Calculated properties

Calculations on Co1 Ni2 Si4 W2 in Imm2 with r2SCAN meta-GGA yield a bulk modulus B of 200 GPa. With r2SCAN+rVV10, we obtain for a substitutional lithium impurity at the cobalt site in Al1 Co1 Mn2 in F-43m (1 out of 8) (remark: doubtful) a substitution energy E_sub of 1.18 eV. With MACE-MPA-0 (machine-learned potential), we obtain for Al2 Mg1 O6 Sn1 in R3 an E_form of -2.66 eV atom⁻¹. With DFT (PBEsol), we obtain for Cu4 Fe1 Ga6 Mn1 in I4/mmm a magnetization M of 0.06 μ_B/atom. With HSE03, we obtain for a (10-10) slab of Ag1 F2 Rb1 in R-3m (7.1 Å thick film) a calculated min. direct gap of 3.359 eV. With SOGGA, we obtain for Ti6Rh7Al16 in Fm-3m an electronic density of states near the Fermi level (within about 0.4 eV) of 0.573 states/eV per atom. Calculations on a (001) slab of Cr1 Ge2 in Pnma (12.3 Å thick film) with DFT (PBEsol) yield a surface energy σ of 2.12 J/m2. With r2SCAN+rVV10, we obtain for a neutral phosphorus-on-arsenic antisite in As1 B6 P2 Sb3 in P3m1 (48-atom simulation cell, with respect to the elemental phases) a formation energy of -0.46 eV. With r2SCAN meta-GGA, we obtain for a (10-10) slab of Mn2 Rh3 Sb1 in P-3m1 (15.0 Å thick film) an electronic density of states near the Fermi level (within about 0.2 eV) of 0.382 states/eV per atom, a spin polarization near E_F of 25.34 % and a maximum spin magnetic moment on a single atom of 4.212 Bohr magnetons. Calculations on a (110) slab of Br1 I2 Na3 in I4/mmm (12.6 Å thick film) with WC yield an IP of 6.14 eV. With r2SCAN meta-GGA, we obtain for the neutral tin vacancy in Ge1 Pd5 Sn1 in P4/mmm (28-atom host supercell) an average outward displacement of the defect's nearest neighbors of -0.019 Å and a maximum host-atom displacement of 0.056 Å. Calculations on Cu1 Nb1 Ru1 in I4mm with r2SCAN meta-GGA yield a length of lattice vector a of 3.245 Å and a cell length c of 8.284 Å. With r2SCAN meta-GGA, we obtain for a (100) slab of Ag7 Al1 in I4/mmm (6.1 Å thick film) a vacuum work function of 4.28 eV. Calculations on the (110) surface of Hf2ZnIn in P4/mmm (4.3 Å film) with DFT-LDA yield a vacuum work function of 3.97 eV. With r2SCAN+D4, we obtain for La4AsPTe2 in Pmm2 an electronic density of states near the Fermi level (within about 0.4 eV) of 0.409 states/eV per atom. With HSE06 hybrid DFT, we obtain for a (100) slab of Ge1 Pd2 Si1 in P2_1 (9.8 Å thick film) a calculated E_g of 0.00 eV.